DFT results

## O vacancy near the interface of orthorhombic Hf0.5Zr0.5O2(100) on amorphous Al2O3, 2.1 Å into the orthorhombic Hf0.5Zr0.5O2 from interface 2, at a site bonded to 1 Hf + 2 Zr
TASK results
remark: one site in one model; the same calculation in HSE06 missed its lab check
E(+2/+1) − Ev, orthorhombic Hf0.5Zr0.5O2: 3.00 eV
E(+1/0) − Ev, orthorhombic Hf0.5Zr0.5O2: 3.59 eV
E(0/-2) − Ev, orthorhombic Hf0.5Zr0.5O2: 4.73 eV